Calculated properties

ZrRuZn11 (space group C2/m) by DFT (r2SCAN) → N(EF) 0.38 per eV per atom
Ho3Co2Ge4 (space group C2/m) by DFT (r2SCAN) → N(EF) 0.46 per eV per atom